Al3P2As (space group P21), Sn substituting for P (site 2 of 2), 1 in 16 by DFT-r2SCAN → lattice parameter along the a axis 3.939 angstrom, unit-cell parameter b 6.488 angstrom, c 10.37 angstrom, doped-site bond distance d_avg, averaged over the 4 nearest neighbours 2.611 angstrom, relative change in volume per atom 1.565 %
Nb2 Re1 Se8 W1 (space group Pmm2), tellurium incorporated on the selenium sublattice (site 3 of 4), 1 out of 16 by rVV10 → lattice parameter along the a axis 3.464 angstrom, unit-cell parameter b 12.96 angstrom, c 5.936 angstrom, doped-site bond distance d_avg, averaged over the 3 nearest neighbours 2.774 angstrom, relative change in volume per atom 1.560 %
Al2 S2 Se1 (space group I4₁md) by DFT-HSE06 → lattice parameter along the a axis 6.867 angstrom, c 10.47 angstrom
B2 Fe1 O4 (space group C2/c) by DFT-r2SCAN (remark: not the ground state) → lattice parameter along the a axis 9.654 angstrom, unit-cell parameter b 5.526 angstrom, c 4.408 angstrom
Na3Bi (space group P-3c1), Ge substituting for Bi, 1 in 6 by DFT-r2SCAN → lattice parameter along the a axis 9.340 angstrom, c 9.619 angstrom, doped-site bond distance d_avg, averaged over the 11 nearest neighbours 3.307 angstrom, relative change in volume per atom -1.690 %
Ga2 O7 Ti2 (space group P2₁/c) by DFT-PBEsol → lattice parameter along the a axis 5.201 angstrom, unit-cell parameter b 9.784 angstrom, c 5.438 angstrom
Sc5S6 (space group C2/m) by DFT-r2SCAN → lattice parameter along the a axis 6.363 angstrom, unit-cell parameter b 11.00 angstrom, c 6.349 angstrom, theoretical density 3.307 g cm⁻³, mean NN distance 2.582 angstrom, angle β between the conventional lattice vectors a and c 109.5 °
Cd3 Mg1 O6 Zn2 (space group R3) by DFT-r2SCAN → lattice parameter along the a axis 5.858 angstrom, c 16.88 angstrom
MgYIn (space group P31m) by DFT-PBEsol → lattice parameter along the a axis 7.455 angstrom, c 4.613 angstrom
B1 Pb1 Sc3 (space group R-3m) by DFT-r2SCAN → lattice parameter along the a axis 6.616 angstrom, c 8.098 angstrom
Ga1 La1 N2 (space group P3₁21) by DFT-HSE06 → lattice parameter along the a axis 5.663 angstrom, c 6.520 angstrom, theoretical density 6.511 g cm⁻³, mean NN distance 2.047 angstrom, mean separation ⟨d⟩ between lanthanum and its 4 closest neighbors 2.493 angstrom
manganese aluminum (MnAl) (space group Pm-3m), bismuth incorporated on the manganese sublattice, 1 out of 16 by DFT-r2SCAN → lattice parameter along the a axis 3.071 angstrom, doped-site bond distance d_avg, averaged over the 8 nearest neighbours 2.838 angstrom, relative change in volume per atom 3.987 %
Al1 C2 Mo2 Ti1 (space group P6₃/mmc), vanadium incorporated on the molybdenum sublattice, 6.25% V doping by DFT-r2SCAN → lattice parameter along the a axis 2.983 angstrom, c 18.73 angstrom, doped-site bond distance d_avg, averaged over the 3 nearest neighbours 2.034 angstrom, relative change in volume per atom -0.381 %
Al2 C1 Ta3 (space group P4₁32), tin incorporated on the aluminum sublattice, 1 out of 8 by DFT-r2SCAN → lattice parameter along the a axis 7.086 angstrom, doped-site bond distance d_avg, averaged over the 12 nearest neighbours 2.917 angstrom, relative change in volume per atom 1.145 %
B5N3As2 (space group Cm), Te substituting for As (site 1 of 2), 1 in 6 by DFT-r2SCAN → lattice parameter along the a axis 9.550 angstrom, unit-cell parameter b 2.928 angstrom, c 7.271 angstrom, doped-site bond distance d_avg, averaged over the 4 nearest neighbours 2.147 angstrom, relative change in volume per atom 2.733 %
Ni6 Ru1 Zn1 (space group P4/mmm) by DFT-PBEsol → lattice parameter along the a axis 3.530 angstrom, c 7.060 angstrom, theoretical density 9.787 g cm⁻³, mean NN distance 2.487 angstrom, mean separation ⟨d⟩ between nickel and its 12 closest neighbors 2.496 angstrom
Pb2 S1 Sn1 Te2 (space group P-3m1) by DFT-r2SCAN → lattice parameter along the a axis 4.452 angstrom, c 10.89 angstrom
Bi1 Lu1 O4 (space group C2/c) by DFT-HSE06 → lattice parameter along the a axis 7.214 angstrom, unit-cell parameter b 11.02 angstrom, c 5.193 angstrom
Ir1 Nb6 Ni1 (space group Pm-3), gold incorporated on the iridium sublattice, 1 out of 4 by DFT-r2SCAN → lattice parameter along the a axis 5.119 angstrom, doped-site bond distance d_avg, averaged over the 12 nearest neighbours 2.898 angstrom, relative change in volume per atom 0.606 %
Co2 Hf1 Ni1 Si5 (space group P3m1), gallium incorporated on the silicon sublattice (site 5 of 5), 1 out of 20 by DFT-r2SCAN → lattice parameter along the a axis 3.867 angstrom, c 9.660 angstrom, doped-site bond distance d_avg, averaged over the 4 nearest neighbours 2.409 angstrom, relative change in volume per atom 0.532 %
Ag3 Mg1 Zn3, film, in (0001) orientation,, approximately 9 Å thick, indexed in the unit cell of the ordered structure by DFT-PBEsol → lattice parameter along the a axis 7.528 angstrom, mean NN distance 2.713 angstrom, thickness t measured between outermost atomic centres 7.153 angstrom
α-molybdic oxide, gadolinium incorporated on the molybdenum sublattice, 25% Gd doping by rVV10 → lattice parameter along the a axis 13.42 angstrom, unit-cell parameter b 3.809 angstrom, c 4.114 angstrom, doped-site bond distance d_avg, averaged over the 4 nearest neighbours 2.230 angstrom, relative change in volume per atom 1.560 %
Zn4SSe3 (space group P-4m2), Cd substituting for Zn (next to 4 Se), 1 in 16 by DFT-r2SCAN → lattice parameter along the a axis 3.979 angstrom, c 11.24 angstrom, doped-site bond distance d_avg, averaged over the 4 nearest neighbours 2.602 angstrom, relative change in volume per atom 1.543 %
C1 Hf1 S1 Zr1 (space group P-3m1), tellurium incorporated on the sulfur sublattice, 1 out of 8 by DFT-r2SCAN → lattice parameter along the a axis 3.424 angstrom, c 12.26 angstrom, doped-site bond distance d_avg, averaged over the 6 nearest neighbours 2.801 angstrom, relative change in volume per atom 2.435 %